Simulation summary

ordered GeSe₀.₇₅S₀.₂₅ (space group P1̄, No. 2), bismuth substitutional on germanium, an ordered alloy, on the 2i site with 1 S + 2 Se neighbours at a mean 2.53 Å by DD-RSH-CAM => minimum Bi–S interatomic distance in charge state +1 2.62 Å, magnitude of the Bi displacement from its lattice site for defect charge +1 0.16 Å, minimum Bi–Se interatomic distance in charge state -1 2.84 Å, magnitude of the Bi displacement from its lattice site for defect charge -1 0.52 Å